Simulation summary

* orthorhombic barium palladium silicide (Ba2Pd5Si4) in Fmmm, #69: r²SCAN interband ε2 (0.5 eV) 59, interband ε2 (0.75 eV) 46, interband ε2 (1 eV) 28, interband ε2 (1.25 eV) 14, interband ε2 (1.5 eV) 11, interband ε2 (2 eV) 7.6
* ErRh2Ge2 in I4/mmm: r²SCAN permittivity at 633 nm (ε1) -0.69, permittivity at 633 nm (ε2) 16
* PdC10N2H8Br2Cl2 in P-1: r²SCAN+rVV10 bulk modulus 14 GPa
* monoclinic cesium samarium dysprosium selenide (Cs3Sm2DySe6) in C2/m, #12: r²SCAN+rVV10 shifted to the HSE06 gap refractive index at 589 nm (perpendicular to the ab plane) 2.36, refractive index at 589 nm (along b) 2.48, refractive index at 589 nm (along a) 2.48
* MgFeSi4O10 in P4/ncc: r²SCAN+U magnetisation 0.24 T
* monoclinic rubidium potassium plutonium oxide (Rb2K3PuO6) in C2/m, #12: r²SCAN+U mean Bader charge (Rb) 0.83 e, mean Bader charge (K) 0.84 e, mean Bader charge (Pu) 2.69 e, mean Bader charge (O) -1.14 e
* monoclinic C9H5CrFO3 in P21/c, #14: r²SCAN+rVV10 energy of formation -0.4 eV/atom
* YRhSi2 in Cmcm: r²SCAN unscreened plasma energy of free electrons 5.18 eV, least unscreened plasma energy over polarisations 3.03 eV, lowest plasmon 17.16 eV, plasmonic quality −ε1/ε2 at 633 nm 0.07, sunlight absorbed by an opaque piece 42 %, daylight through a 10 nm film 34 %
* ZrIrIn5 in P4/mmm: r²SCAN interband ε2 (0.5 eV) 28, interband ε2 (0.75 eV) 23, interband ε2 (1 eV) 28, interband ε2 (1.25 eV) 24, interband ε2 (1.5 eV) 19, interband ε2 (2 eV) 21
* monoclinic Ba3Zn2Ga2 intermetallic in C2/m, #12: r²SCAN width of hyperbolic range 0.00 eV, mean interband ε2 from 800 to 2500 nm 29
* orthorhombic hafnium cobalt silicide (Hf2Co3Si4) in Pbcn, #60: r²SCAN energy of formation -0.7 eV/atom
* orthorhombic cesium copper cadmium sulfide (CsCuCdS2) in Cmme, #67: r²SCAN+rVV10 energy of formation -0.9 eV/atom
* hexagonal Ti3Zr3GeSi2 in P-62m, #189: r²SCAN mean Bader basin volume (Zr) 16.2 Å³, mean Bader basin volume (Ti) 12.7 Å³, mean Bader basin volume (Ge) 24.0 Å³, mean Bader basin volume (Si) 24.7 Å³
* orthorhombic AgAl4 intermetallic in Immm, #71: r²SCAN electrons per atom (filled shells, Ag 4d) 9.7, band centre from the Fermi level (filled shells, Ag 4d) -5.94 eV, electrons per atom (filled shells, Al 3p) 2.2, band centre from the Fermi level (filled shells, Al 3p) -4.46 eV
* Cs2BaUSe4 in P2/m: r²SCAN+rVV10 electron mass (at 5° from a) 1.9 m_e, electron mass (along b) 2.0 m_e, electron mass (at 5° from the normal to the ab plane) 34 m_e
* tetragonal sodium cadmium tin sulfide (Na2CdSnS4) in I-4, #82: r²SCAN+rVV10 elastic constant (C16) -1.1 GPa
* orthorhombic calcium palladium germanide (CaPd5Ge2) in Immm, #71: r²SCAN volume 17 Å³/atom
* SrZnOS in Pbca: r²SCAN mean electron mass 0.30 m_e
* C7H5KOS in C2/c: r²SCAN+rVV10 mean electron mass 2.30 m_e
* tetragonal yttrium titanium aluminum nitride (Y2TiAlN) in P4/mmm, #123: r²SCAN mean interband ε2 from 800 to 2500 nm 19
* Na2GeTeS4 in I-4: r²SCAN electrons per atom (filled shells, Ge 4s) 1.2, band centre from the valence band top (filled shells, Ge 4s) -10.03 eV, electrons per atom (filled shells, Ge 4p) 2.2, electrons per atom (filled shells, Te 5s) 1.9, band centre from the valence band top (filled shells, Te 5s) -10.44 eV, electrons per atom (filled shells, Te 5p) 3.6
* tetragonal Ti5TaIn2 intermetallic in I4/mmm, #139: r²SCAN states at the Fermi level per eV per atom of its element (Ti 3d) 0.86, states at the Fermi level per eV per atom of its element (Ta 5d) 0.55, states at the Fermi level per eV per atom of its element (In 5s) 0.011, states at the Fermi level per eV per atom of its element (In 5p) 0.23
* tetragonal titanium nickel germanide (TiNi5Ge) in P4/mmm, #123: r²SCAN bulk modulus 189 GPa
* tetragonal PdAgAu intermetallic in I4mm, #107: HSE06 theoretical band gap 0.0 eV